Relaxed structures from a DFT study of interstitial Be at the Ga core of the 30° Shockley partial in GaAs (F-43m)

They can include metastable forms and reference structures, such as a clean host or a free molecule. Learned potentials proposed many of the starting structures, and made any amorphous part.

The defect in the dipole's cell (As288BeGa288, charge +2), relaxed in r2SCAN:
577
Lattice="21.4436 -19.6645 0.9696 20.3312 19.6645 -0.8532 0 0 16.0337" pbc="T T T"
As 12.493 9.408 -0.358
Ga 28.718 10.233 -0.291
As 17.194 6.133 -0.187
As 24.144 6.127 -0.163
Ga 19.511 6.943 -0.158
Ga 26.442 6.952 -0.223
As 19.487 9.395 -0.168
As 26.423 9.397 -0.219
Ga 14.828 10.212 -0.234
Ga 21.801 10.21 -0.164
As 14.856 12.675 -0.206
Ga 24.114 13.478 -0.155
Ga 17.26 3.683 -0.123
As 21.805 12.663 -0.126
Ga 17.188 13.485 -0.134
As 24.138 15.931 -0.078
As 17.253 15.942 -0.047
Ga 19.585 16.778 -0.021
As 12.969 -0.456 0.14
Ga 15.213 0.415 0.051
Ga 26.851 -2.864 0.233
Ga 12.988 -2.916 0.286
As 29.293 -6.941 0.403
As 31.641 -3.59 0.403
Ga 10.73 -6.301 0.469
Ga 31.62 -6.078 0.499
As 10.758 -3.894 0.475
As 8.392 -7.001 0.593
Ga 6.099 -2.897 0.718
Ga 33.998 -2.824 0.858
As 6.14 -0.425 0.858
Ga 3.902 0.444 0.966
As 41.225 -0.423 1.098
Ga 38.939 0.414 1.157
As 4.221 2.886 1.204
As 34.183 -0.375 1.271
Ga 6.583 3.686 1.267
As 6.637 6.144 1.369
Ga 34.5 3.765 1.497
As 34.532 6.199 1.528
Ga 8.982 6.927 1.558
Ga 11.327 10.251 1.621
As 11.428 2.809 1.681
As 32.191 3.022 1.66
As 13.689 6.13 1.72
Ga 29.899 7.012 1.654
As 29.89 9.446 1.689
As 9.582 -0.62 1.762
Ga 13.743 3.674 1.795
Ga 27.638 3.709 1.786
As 27.613 6.154 1.771
Ga 16.015 6.945 1.802
Ga 22.982 6.943 1.841
As 16 9.402 1.782
As 22.958 9.393 1.837
Ga 18.325 10.213 1.834
Ga 25.265 10.207 1.797
As 25.262 12.656 1.831
As 30.037 -0.413 1.933
As 18.431 2.857 1.906
As 25.363 2.859 1.891
Ga 20.739 3.675 1.912
As 20.675 6.125 1.855
As 18.34 12.669 1.872
Ga 20.66 13.488 1.89
As 23.212 -0.421 2.042
Ga 25.504 0.408 1.989
As 20.711 15.943 1.975
Ga 23.027 16.775 1.956
As 16.275 -0.415 2.111
Ga 11.766 0.396 2.074
Ga 18.57 0.41 2.065
As 18.727 -16.788 2.212
Ga 21.044 -15.955 2.178
As 21.043 -3.686 2.19
Ga 16.409 -2.867 2.215
Ga 23.353 -2.872 2.19
Ga 32.166 0.667 2.234
As 21.107 -13.501 2.251
Ga 16.508 -12.66 2.308
Ga 23.429 -12.684 2.262
As 16.505 -10.214 2.333
As 23.45 -10.228 2.29
Ga 18.816 -9.402 2.289
Ga 25.775 -9.418 2.333
As 18.791 -6.951 2.273
As 25.767 -6.959 2.307
Ga 21.103 -6.138 2.257
As 14.117 -3.703 2.306
As 28.047 -3.683 2.282
Ga 30.362 -2.833 2.322
Ga 14.158 -6.155 2.35
Ga 28.091 -6.145 2.378
Ga 9.556 -3.008 2.406
As 30.449 -10.259 2.485
Ga 11.877 -9.434 2.463
As 11.863 -6.995 2.494
As 32.793 -6.931 2.541
Ga 7.231 -6.194 2.611
As 7.25 -3.753 2.667
Ga 7.494 0.415 2.745
Ga 35.138 -6.157 2.757
As 35.193 -3.695 2.841
Ga 37.553 -2.895 2.936
As 2.833 -0.425 2.974
Ga 0.551 0.421 3.035
As 37.798 -0.44 3.145
Ga 35.522 0.357 3.242
As 7.797 2.827 3.259
As 35.607 2.848 3.455
Ga 33.384 6.997 3.548
Ga 10.17 3.585 3.608
Ga 31.033 3.876 3.639
As 10.164 6.071 3.594
As 12.495 9.404 3.649
As 31.049 6.28 3.666
Ga 12.492 6.928 3.698
Ga 28.73 10.239 3.709
As 14.926 2.854 3.843
As 28.805 2.893 3.782
As 17.188 6.126 3.822
As 24.151 6.132 3.844
Ga 26.449 6.958 3.782
As 19.488 9.395 3.84
As 26.43 9.405 3.791
Ga 14.827 10.217 3.775
Ga 21.803 10.213 3.845
As 14.848 12.681 3.805
Ga 28.875 0.431 3.908
As 21.914 2.855 3.927
Ga 17.25 3.673 3.89
Ga 24.208 3.683 3.891
Ga 19.507 6.941 3.852
As 21.816 12.669 3.881
Ga 17.181 13.485 3.88
Ga 24.129 13.489 3.854
As 24.181 15.947 3.928
As 26.62 -0.422 4.042
Ga 22.048 0.405 4.032
As 17.237 15.942 3.973
Ga 19.566 16.775 3.993
As 19.76 -0.419 4.059
Ga 15.055 0.411 4.085
As 22.186 -16.782 4.173
Ga 17.583 -15.958 4.235
Ga 24.516 -15.952 4.185
As 17.577 -3.69 4.216
As 24.533 -3.691 4.221
Ga 19.877 -2.87 4.183
Ga 26.849 -2.869 4.245
As 12.732 -0.435 4.196
As 17.64 -13.503 4.297
As 24.585 -13.497 4.269
Ga 19.956 -12.681 4.264
Ga 26.918 -12.687 4.333
As 19.967 -10.225 4.291
Ga 15.354 -9.408 4.348
Ga 22.285 -9.411 4.29
As 15.329 -6.962 4.339
As 22.268 -6.955 4.271
Ga 17.633 -6.141 4.278
Ga 24.588 -6.148 4.296
Ga 12.941 -2.882 4.298
As 13.052 -10.237 4.436
As 26.951 -10.224 4.352
As 29.299 -6.935 4.41
As 31.662 -3.571 4.408
Ga 29.286 -9.414 4.462
Ga 10.671 -6.136 4.484
Ga 31.628 -6.075 4.509
As 10.637 -3.659 4.498
As 8.382 -6.984 4.6
Ga 6.169 -2.9 4.72
Ga 32.328 0.616 4.709
As 6.415 -0.437 4.816
Ga 34.053 -2.862 4.857
Ga 4.09 0.417 4.937
As 41.155 -0.425 5.128
Ga 38.871 0.416 5.203
As 4.25 2.873 5.202
As 34.406 -0.443 5.287
Ga 6.598 3.675 5.26
As 6.647 6.137 5.365
Ga 34.581 3.74 5.51
As 34.518 6.179 5.54
As 32.183 3.002 5.633
Ga 8.987 6.925 5.558
Ga 11.328 10.246 5.625
As 11.385 2.785 5.713
As 13.676 6.113 5.733
Ga 29.88 7.037 5.674
As 29.886 9.463 5.706
Ga 13.722 3.649 5.813
Ga 27.648 3.704 5.773
As 27.61 6.15 5.787
Ga 16.007 6.935 5.81
Ga 22.983 6.942 5.849
As 15.997 9.394 5.788
As 22.957 9.391 5.845
Ga 18.323 10.208 5.842
Ga 25.263 10.202 5.808
As 25.256 12.649 5.846
As 30.218 -0.353 5.908
As 18.437 2.858 5.912
As 25.369 2.862 5.91
Ga 20.743 3.675 5.92
As 20.677 6.125 5.863
As 18.343 12.664 5.877
Ga 20.663 13.487 5.894
Ga 23.034 16.781 5.949
Ga 18.59 0.409 6.037
Ga 25.453 0.413 6.012
As 20.718 15.943 5.973
As 16.301 -0.421 6.058
As 23.178 -0.426 6.066
As 18.719 -16.786 6.221
Ga 21.04 -15.952 6.187
As 21.037 -3.69 6.204
Ga 16.411 -2.872 6.208
Ga 23.346 -2.878 6.202
As 21.105 -13.498 6.261
Ga 16.505 -12.673 6.316
Ga 23.427 -12.675 6.271
As 16.499 -10.223 6.346
As 23.454 -10.218 6.298
Ga 18.812 -9.409 6.301
Ga 25.782 -9.408 6.344
As 18.786 -6.956 6.287
As 25.78 -6.944 6.316
Ga 14.164 -6.157 6.344
Ga 21.098 -6.144 6.269
As 14.12 -3.707 6.283
As 28.08 -3.648 6.295
Ga 11.625 0.385 6.27
Ga 11.879 -9.434 6.436
As 11.866 -6.997 6.434
Ga 28.112 -6.129 6.389
Ga 30.439 -2.895 6.388
As 30.451 -10.262 6.491
As 32.793 -6.938 6.549
Ga 7.225 -6.208 6.631
Ga 9.523 -3.007 6.624
Be 30.591 1.722 6.578
As 7.225 -3.771 6.714
Ga 35.134 -6.158 6.778
As 35.182 -3.695 6.883
As 2.872 -0.417 6.913
Ga 7.35 0.435 6.946
Ga 37.536 -2.884 6.959
Ga 0.584 0.422 6.991
As 37.714 -0.422 7.203
As 9.516 -0.614 7.253
As 7.758 2.853 7.288
Ga 35.429 0.438 7.354
As 35.614 2.891 7.51
Ga 10.148 3.602 7.63
As 10.154 6.081 7.605
Ga 33.402 7.021 7.572
As 31.061 6.293 7.672
Ga 12.488 6.93 7.707
As 12.494 9.405 7.657
Ga 28.716 10.234 7.727
As 28.86 2.845 7.776
As 14.947 2.852 7.849
Ga 31.125 3.902 7.787
As 17.193 6.133 7.83
Ga 26.442 6.944 7.8
As 19.486 9.396 7.85
As 26.424 9.391 7.802
Ga 14.829 10.21 7.782
As 14.858 12.673 7.812
As 21.911 2.852 7.938
Ga 17.258 3.683 7.894
Ga 24.206 3.682 7.908
As 24.143 6.128 7.857
Ga 19.51 6.944 7.86
Ga 21.8 10.211 7.855
As 21.804 12.664 7.892
Ga 17.19 13.485 7.884
Ga 24.113 13.479 7.864
As 24.137 15.932 7.94
As 26.609 -0.444 8.023
Ga 28.889 0.319 8.008
As 17.255 15.941 7.972
Ga 19.587 16.778 7.996
As 19.721 -0.416 8.078
Ga 15.213 0.414 8.067
Ga 22.017 0.402 8.057
As 22.194 -16.783 8.172
Ga 17.6 -15.95 8.248
Ga 24.524 -15.955 8.182
As 17.562 -3.684 8.227
As 24.529 -3.696 8.227
Ga 19.865 -2.867 8.194
As 12.969 -0.456 8.157
As 17.64 -13.498 8.31
As 24.588 -13.5 8.268
Ga 19.956 -12.679 8.274
Ga 26.923 -12.699 8.334
As 19.969 -10.225 8.3
Ga 22.287 -9.412 8.299
As 22.269 -6.958 8.279
Ga 24.589 -6.152 8.305
Ga 17.623 -6.136 8.289
Ga 12.988 -2.916 8.303
Ga 26.848 -2.896 8.268
As 13.034 -10.204 8.444
As 26.951 -10.234 8.358
Ga 15.347 -9.401 8.359
As 15.315 -6.953 8.35
As 29.294 -6.944 8.423
Ga 29.284 -9.423 8.469
Ga 10.73 -6.301 8.485
Ga 31.627 -6.104 8.523
As 10.758 -3.894 8.492
As 31.667 -3.61 8.462
As 8.391 -7.001 8.61
Ga 6.1 -2.898 8.735
Ga 34.028 -2.815 8.888
As 6.14 -0.426 8.875
Ga 3.903 0.444 8.982
As 41.227 -0.424 9.115
Ga 38.942 0.412 9.18
As 4.22 2.885 9.22
As 34.171 -0.371 9.302
Ga 6.582 3.685 9.284
As 6.636 6.143 9.386
Ga 34.514 3.769 9.542
As 34.533 6.202 9.558
Ga 8.982 6.924 9.574
Ga 11.329 10.241 9.637
As 11.426 2.809 9.698
As 32.213 3.001 9.719
As 13.688 6.13 9.737
Ga 29.895 7.032 9.717
As 29.888 9.459 9.713
As 9.582 -0.621 9.779
Ga 13.741 3.674 9.812
As 27.627 6.127 9.784
Ga 16.015 6.945 9.819
As 15.999 9.401 9.8
Ga 25.265 10.206 9.816
As 25.262 12.655 9.848
As 25.388 2.849 9.904
As 18.431 2.857 9.922
Ga 20.74 3.675 9.93
Ga 27.677 3.679 9.915
As 20.675 6.125 9.872
Ga 22.982 6.943 9.863
As 22.958 9.393 9.854
Ga 18.323 10.213 9.852
As 18.34 12.669 9.89
Ga 20.659 13.488 9.907
As 30.059 -0.436 9.997
Ga 25.491 0.399 10.046
As 20.711 15.943 9.993
Ga 23.027 16.776 9.973
As 16.276 -0.415 10.128
As 23.202 -0.425 10.064
Ga 11.766 0.396 10.091
Ga 18.572 0.41 10.083
As 18.734 -16.789 10.229
Ga 21.049 -15.956 10.193
As 21.04 -3.687 10.207
Ga 16.409 -2.866 10.232
Ga 23.349 -2.877 10.213
As 21.107 -13.502 10.267
Ga 16.511 -12.659 10.331
Ga 23.429 -12.686 10.278
As 23.449 -10.23 10.306
Ga 18.817 -9.402 10.307
As 18.79 -6.951 10.29
As 25.764 -6.964 10.326
Ga 21.102 -6.14 10.275
As 14.117 -3.702 10.322
As 28.045 -3.693 10.313
As 16.506 -10.213 10.351
Ga 25.774 -9.422 10.351
Ga 14.159 -6.153 10.368
Ga 28.089 -6.154 10.401
Ga 9.556 -3.008 10.423
Ga 30.367 -2.861 10.372
Ga 32.184 0.645 10.394
As 30.449 -10.263 10.503
Ga 11.88 -9.43 10.485
As 11.863 -6.992 10.51
As 32.798 -6.944 10.563
Ga 7.231 -6.196 10.629
As 7.25 -3.754 10.685
Ga 35.14 -6.159 10.775
Ga 7.494 0.415 10.762
As 35.2 -3.699 10.869
Ga 37.556 -2.892 10.957
As 2.834 -0.425 10.991
Ga 0.552 0.421 11.053
As 37.795 -0.437 11.165
Ga 35.519 0.368 11.267
As 7.796 2.827 11.276
As 35.627 2.857 11.488
Ga 10.17 3.585 11.625
As 10.163 6.07 11.611
Ga 33.385 7.006 11.583
Ga 31.089 3.865 11.728
As 31.055 6.273 11.699
Ga 12.491 6.927 11.716
As 12.494 9.402 11.669
Ga 28.73 10.24 11.738
As 17.187 6.126 11.839
Ga 26.457 6.945 11.807
As 26.432 9.396 11.803
Ga 14.826 10.216 11.793
As 14.848 12.68 11.824
As 28.861 2.848 11.864
As 14.925 2.855 11.859
As 21.919 2.854 11.939
Ga 17.249 3.673 11.906
Ga 24.218 3.677 11.914
As 24.155 6.127 11.86
Ga 19.506 6.941 11.87
As 19.487 9.395 11.857
Ga 21.802 10.214 11.863
As 21.816 12.669 11.898
Ga 17.181 13.486 11.898
Ga 24.128 13.49 11.87
As 24.181 15.947 11.945
Ga 28.9 0.366 12.009
As 17.238 15.942 11.993
Ga 19.566 16.775 12.012
As 19.76 -0.418 12.079
As 26.62 -0.431 12.073
Ga 15.055 0.411 12.102
Ga 22.049 0.404 12.059
As 22.185 -16.783 12.191
Ga 24.515 -15.953 12.201
As 17.577 -3.689 12.233
As 24.525 -3.698 12.239
Ga 19.877 -2.869 12.202
As 12.732 -0.435 12.213
Ga 17.59 -15.957 12.251
As 17.644 -13.501 12.317
As 24.584 -13.499 12.286
Ga 19.957 -12.68 12.281
Ga 26.917 -12.689 12.35
As 19.967 -10.225 12.309
Ga 22.284 -9.412 12.307
As 22.264 -6.958 12.288
Ga 24.584 -6.153 12.315
Ga 17.634 -6.139 12.296
Ga 12.941 -2.882 12.315
Ga 26.838 -2.879 12.279
As 26.95 -10.227 12.369
Ga 15.355 -9.404 12.368
As 15.33 -6.959 12.356
As 29.297 -6.942 12.43
As 31.663 -3.596 12.434
As 13.053 -10.23 12.455
Ga 29.284 -9.417 12.479
Ga 10.671 -6.136 12.503
Ga 31.627 -6.084 12.526
As 10.637 -3.659 12.515
As 8.382 -6.983 12.62
Ga 6.169 -2.9 12.737
As 6.415 -0.437 12.833
Ga 34.045 -2.85 12.873
Ga 32.255 0.653 12.886
Ga 4.09 0.417 12.954
As 41.156 -0.425 13.145
Ga 38.873 0.417 13.219
As 4.248 2.873 13.22
As 34.376 -0.431 13.288
Ga 6.597 3.675 13.278
As 6.646 6.137 13.383
Ga 34.521 3.764 13.506
As 34.54 6.201 13.56
Ga 8.986 6.925 13.576
Ga 11.327 10.249 13.645
As 11.385 2.786 13.73
As 32.238 2.977 13.66
Ga 29.895 7.021 13.723
As 29.889 9.452 13.728
Ga 13.722 3.65 13.83
Ga 27.654 3.695 13.831
As 13.676 6.113 13.751
As 27.614 6.145 13.804
Ga 16.006 6.935 13.828
As 15.996 9.394 13.806
Ga 25.264 10.2 13.82
As 18.437 2.857 13.926
As 25.369 2.856 13.924
Ga 20.745 3.674 13.932
As 20.678 6.125 13.877
Ga 22.985 6.94 13.866
As 22.957 9.389 13.86
Ga 18.322 10.207 13.859
As 25.256 12.647 13.86
As 18.343 12.664 13.894
Ga 20.662 13.487 13.911
As 30.244 -0.359 13.963
As 20.718 15.943 13.991
Ga 23.034 16.782 13.967
As 16.3 -0.421 14.075
As 23.186 -0.425 14.088
Ga 18.589 0.409 14.056
Ga 25.469 0.404 14.058
As 18.721 -16.785 14.241
Ga 21.038 -15.953 14.206
As 21.037 -3.688 14.222
Ga 16.411 -2.871 14.226
Ga 23.344 -2.875 14.222
As 21.104 -13.499 14.278
Ga 16.512 -12.658 14.335
Ga 23.425 -12.677 14.288
As 23.451 -10.222 14.315
Ga 18.817 -9.401 14.319
As 18.788 -6.951 14.304
As 25.774 -6.952 14.333
Ga 21.1 -6.14 14.287
As 14.12 -3.707 14.3
As 28.072 -3.666 14.309
Ga 30.395 -2.797 14.345
Ga 11.625 0.385 14.287
As 16.507 -10.212 14.364
Ga 25.777 -9.412 14.361
Ga 14.163 -6.157 14.362
Ga 28.101 -6.131 14.404
As 30.45 -10.262 14.509
Ga 11.877 -9.434 14.457
As 11.866 -6.997 14.452
As 32.79 -6.937 14.569
Ga 7.225 -6.207 14.65
Ga 9.523 -3.007 14.641
As 7.224 -3.77 14.731
Ga 35.131 -6.154 14.794
As 35.178 -3.692 14.896
As 2.872 -0.416 14.93
Ga 37.531 -2.88 14.975
Ga 0.584 0.422 15.008
Ga 7.35 0.435 14.963
As 37.71 -0.42 15.217
As 9.516 -0.614 15.271
Ga 35.424 0.449 15.338
As 7.758 2.854 15.305
As 35.607 2.904 15.498
Ga 10.148 3.603 15.647
As 10.154 6.082 15.623
Ga 33.375 7.008 15.578
Ga 31.072 3.752 15.675
As 31.07 6.196 15.686
Ga 12.487 6.933 15.725
As 28.809 2.889 15.831
Ga 28.978 0.446 15.907
As 14.949 2.853 15.866
Ga 24.198 3.678 15.917
As 26.691 -0.414 16.04
As 21.904 2.851 15.952
As 19.72 -0.416 16.096
Ga 22.017 0.401 16.073
As 22.192 -16.783 16.192
Ga 24.523 -15.955 16.2
As 17.561 -3.684 16.244
As 24.537 -3.688 16.243
Ga 19.864 -2.867 16.211
Ga 17.589 -15.951 16.264
As 17.643 -13.497 16.325
As 24.588 -13.5 16.286
Ga 19.956 -12.678 16.291
As 19.971 -10.224 16.317
Ga 22.288 -9.409 16.316
As 22.272 -6.954 16.296
Ga 17.622 -6.137 16.306
Ga 24.591 -6.144 16.319
Ga 26.923 -12.698 16.351
As 26.951 -10.233 16.375
Ga 15.342 -9.404 16.375
As 15.314 -6.955 16.368
As 13.031 -10.212 16.461
Ga 29.283 -9.418 16.485
